{"formula": "a-Si3N4 surface bearing 4.3 NH2 groups and 4.3 NH groups per nm²", "case": "HfCl4 adsorbed on a full inhibitor layer of phenol (bound by phenol → C6H5O* + H*; 1.7 per nm²), 1.16 nm² cell, gas at 10 Pa", "xc": "transition-state theory on HSE06-D3(BJ)//r2SCAN+rVV10", "remark": "not checked against measurements; one patch of a glass that a learned potential made; the slab has a lower form; with estimated vibrations", "log10 of the equilibrium fractional coverage by the intact molecule, ignoring reactions (250 °C)": 0.0}
{"formula": "a-Al2O3 slab with 7.2 surface OH per nm²", "case": "reaction MoCl5 → MoCl4* + Cl* at a full inhibitor layer of octylphosphonic acid (bound by OctPO3H2 → OctPO3H2*; 4.5 per nm²), 1.11 nm² cell, gas at 10 Pa", "xc": "transition-state theory on rev-vdW-DF2//r2SCAN+rVV10", "remark": "not checked against measurements; from a constrained structure, not a true saddle; one patch of a glass that a learned potential made; the final products' energy is unknown; the reference layer relaxed to a lower form; the slab has a lower form; with estimated vibrations", "log10 of the net rate per site in s⁻¹, ignoring competing reactions (250 °C)": -48.1, "log10 of the net rate per site in s⁻¹, ignoring competing reactions (400 °C)": -37.9, "log10 of the net rate per site in s⁻¹, ignoring competing reactions (550 °C)": -31.4}
{"formula": "a-HfO2 slab with 6.7 surface OH per nm²", "case": "(cyclopentadienyl)tris(dimethylamido)hafnium adsorbed on a full inhibitor layer of 1-hexyne (bound by BuCCH + OH* → C6H9* + H2O; 5.0 per nm²), less one molecule per cell,, 1.19 nm² cell, gas at 10 Pa", "xc": "transition-state theory on ωB97M-V//r2SCAN+rVV10", "remark": "not checked against measurements; one patch of a glass that a learned potential made; with estimated vibrations", "log10 of the equilibrium fractional coverage by the intact molecule, ignoring reactions (250 °C)": -5.8}
{"formula": "NH-functionalized TiN(111) with all sites of the next N plane taken by NH", "case": "reaction N-H* + Ru(dmbd)(CO)3 → N-Ru(CO)3(dmbd·H)* (Ru(dmbd)(CO)3 = tricarbonyl(2,3-dimethylbutadiene)ruthenium), 0.93 nm² cell", "xc": "rev-vdW-DF2//r2SCAN+rVV10", "remark": "not checked against measurements; the path was followed in a higher electronic state", "reaction energy (from the separated reactants to the adsorbed products, with the surface annealed) [eV]": 0.81}
{"formula": "clean tungsten (110) surface", "case": "H2O adsorbed on a full inhibitor layer of CF3COOH (bound by CF3COOH → C2OF3* + O* + ½ H2; 3.4 per nm²), 1.48 nm² cell, gas at 10 Pa", "xc": "transition-state theory on optB88-vdW//r2SCAN+rVV10", "remark": "r2SCAN+rVV10 missed its lab check on layers' densities and losses", "log10 of the equilibrium fractional coverage by the intact molecule, ignoring reactions (250 °C)": -4.5}
{"formula": "disordered RuO2 layer on Ru(0001), with 3.8 OH per nm² (a model of ruthenium's native oxide)", "case": "reaction Ru(EtCp)2 → Ru(EtCp)* + EtCp* (Ru(EtCp)2 = bis(ethylcyclopentadienyl)ruthenium), 1.57 nm² cell, gas at 10 Pa", "xc": "transition-state theory on rev-vdW-DF2//r2SCAN+rVV10", "remark": "this method missed its lab check on sticking probabilities; a lower path may exist; its electronic state is in doubt; one patch of a glass that a learned potential made; the product can fall back, so it assumes a further step that takes 1 s; the saddle covers only part of the step; with estimated vibrations", "log10 of the net rate per site in s⁻¹, ignoring competing reactions (150 °C)": -25.0, "log10 of the net rate per site in s⁻¹, ignoring competing reactions (250 °C)": -23.2, "log10 of the net rate per site in s⁻¹, ignoring competing reactions (350 °C)": -21.9, "log10 of the net rate per site in s⁻¹, ignoring competing reactions (450 °C)": -20.9}
{"formula": "pristine Ru(0001) compared to a-InGaZnO4 with a surface OH density of 6.9 per nm²", "case": "initial uptake of RuO4 with no inhibitor, precursor at 10 Pa", "xc": "transition-state theory on rev-vdW-DF2//r2SCAN+rVV10 (no better than guessing on published processes)", "remark": "this method missed its lab check on sticking probabilities; first steps on ideal surfaces, not a film's selectivity; one patch of a glass that a learned potential made; the limits are for a further step that takes 1 s or no time; the slab has a lower form; this approach missed its lab check on selectivity; uptake on Ru(0001) may be too high", "lower limit of log10 of the uptake rate on Ru(0001) over that on InGaZnO4 (150 °C)": 10.2, "lower limit of log10 of the uptake rate on Ru(0001) over that on InGaZnO4 (250 °C)": 9.1, "lower limit of log10 of the uptake rate on Ru(0001) over that on InGaZnO4 (350 °C)": 8.2, "upper limit of log10 of the uptake rate on Ru(0001) over that on InGaZnO4 (150 °C)": 16.9, "upper limit of log10 of the uptake rate on Ru(0001) over that on InGaZnO4 (250 °C)": 14.6, "upper limit of log10 of the uptake rate on Ru(0001) over that on InGaZnO4 (350 °C)": 14.5}
{"formula": "Si(100)-(2×1), with one Cl on each dimer atom", "case": "MoOCl4 adsorbed, 1.18 nm² cell", "xc": "transition-state theory on r2SCAN+rVV10", "remark": "not checked against measurements", "log10 of the rate constant of molecular desorption in s⁻¹ (150 °C)": 12.5}